Simulation summary

LaYV2O8 (I-4m2), +1.12% shear strain between [110] and [001]
functional: PBEsol
energy relative to the unstrained cell: 0.210 meV/atom
shear stress: 0.438 GPa

MnFeAs (P4/nmm), ε_biax = +1.5% in the (001) plane, all other strains zero
functional: PET-OMat-S (machine-learned potential)
energy relative to the unstrained cell: 3.830 meV/atom
mean in-plane stress, positive in tension: 2.992 GPa

ordered Sn0.25Ge0.625Si0.125 (I-42m), ε_biax = +2% in the (001) plane, all other strains zero
functional: GFN1-xTB (tight binding)
energy relative to the unstrained cell: 9.438 meV/atom
mean in-plane stress, positive in tension: 2.828 GPa

wurtzite AlSb, biaxial ε∥ = +1.5%, (0001) plane
functional: CHGNet 0.3.0+D3(BJ) (machine-learned potential)
energy relative to the unstrained cell: 2.326 meV/atom
mean in-plane stress, positive in tension: 0.896 GPa

In6Se7 (P21/m), biaxial ε∥ = +1.6%, (001) plane
functional: PBEsol
energy relative to the unstrained cell: 2.863 meV/atom
mean in-plane stress, positive in tension: 1.122 GPa

rutile GeO2 (P42/mnm), -2% uniaxial strain along [100]
functional: PBEsol
energy relative to the unstrained cell: 2.280 meV/atom
uniaxial stress, positive in tension: -3.602 GPa

SnGe2Si3N8 (C2), -0.8% biaxial strain in the (001) plane
functional: PBE
energy relative to the unstrained cell: 2.154 meV/atom
mean in-plane stress, positive in tension: -3.358 GPa

ordered LiTa0.5Nb0.5O3 (C2), uniaxially strained by +0.5% along [001]
functional: SevenNet-l3i5 (machine-learned potential)
energy relative to the unstrained cell: 0.079 meV/atom
uniaxial stress, positive in tension: 0.416 GPa

21R-SiC (R3m), uniaxially strained by +4.5% along [1-100]
functional: MEAM (force field)
energy relative to the unstrained cell: 22.65 meV/atom
uniaxial stress, positive in tension: 15.65 GPa

Te2GeO6 (P21/c), uniaxially strained by +1% along [001]
functional: PBEsol
energy relative to the unstrained cell: 0.103 meV/atom
uniaxial stress, positive in tension: 0.334 GPa

MgZn2O3 (Cmc21), +1.6% strain along the [010] axis, no transverse cell relaxation
functional: PET-OMat-S (machine-learned potential)
energy relative to the unstrained cell: 1.826 meV/atom
uniaxial stress, positive in tension: 2.964 GPa

Ru2Rh3CoAl6 (Pmmm), -3% strain along the [001] axis, no transverse cell relaxation
functional: MACE-MPA-0 (machine-learned potential)
energy relative to the unstrained cell: 14.39 meV/atom
uniaxial stress, positive in tension: -12.01 GPa

Fe7Co (Im-3m), biaxial ε∥ = +1%, (001) plane
functional: EAM (force field)
energy relative to the unstrained cell: 1.381 meV/atom
mean in-plane stress, positive in tension: 1.908 GPa

ordered Ge1.5Si1.5N4 (R3), biaxial ε∥ = -2.4%, (0001) plane
functional: PET-OMAD-S (machine-learned potential)
energy relative to the unstrained cell: 18.55 meV/atom
mean in-plane stress, positive in tension: -12.11 GPa

Sr4PtO6 (R-3c), +2% strain along the [1-100] axis, no transverse cell relaxation
functional: SevenNet-0 (machine-learned potential)
energy relative to the unstrained cell: 2.554 meV/atom
uniaxial stress, positive in tension: 2.645 GPa

ordered SrHf0.5Ti0.5O3 (P4mm), biaxial ε∥ = +1.5%, (001) plane
functional: PBEsol
energy relative to the unstrained cell: 6.012 meV/atom
mean in-plane stress, positive in tension: 5.071 GPa

WMoS4 (P-6m2), +1% uniaxial strain along [0001]
functional: PET-OMAD-S+D3(BJ) (machine-learned potential)
energy relative to the unstrained cell: 0.468 meV/atom
uniaxial stress, positive in tension: 0.896 GPa

demicheleite-(Br) (BiSBr), biaxial ε∥ = +1%, (010) plane
functional: PET-MAD-S 1.6+D3(BJ) (machine-learned potential)
energy relative to the unstrained cell: 0.654 meV/atom
mean in-plane stress, positive in tension: 0.385 GPa

NaI (Fm-3m), biaxial ε∥ = +2.4%, (110) plane
functional: PET-OMat-S (machine-learned potential)
energy relative to the unstrained cell: 3.568 meV/atom
mean in-plane stress, positive in tension: 0.647 GPa

cubic SrTiO3, ε_biax = +4.5% in the (001) plane, all other strains zero
functional: rigid-ion Morse (force field)
energy relative to the unstrained cell: 49.67 meV/atom
mean in-plane stress, positive in tension: 12.95 GPa

ordered Hf0.5Zr0.5O2 (P21), biaxial ε∥ = +1.6%, (100) plane
functional: PET-OMAD-S (machine-learned potential)
energy relative to the unstrained cell: 6.891 meV/atom
mean in-plane stress, positive in tension: 5.881 GPa

NaAg2PS4 (I-42m), -3.6% strain along the [001] axis, no transverse cell relaxation
functional: MACE-MPA-0 (machine-learned potential)
energy relative to the unstrained cell: 3.873 meV/atom
uniaxial stress, positive in tension: -1.518 GPa

InTe-I, shear strain of +1.5% between the [100] and [001] directions
functional: PET-OMAD-S (machine-learned potential)
energy relative to the unstrained cell: 0.330 meV/atom
shear stress: 0.227 GPa

ordered PbSn0.5Ge0.5 (P-4m2), uniaxially strained by -2% along [110]
functional: PET-OMAD-S (machine-learned potential)
energy relative to the unstrained cell: 1.035 meV/atom
uniaxial stress, positive in tension: -0.486 GPa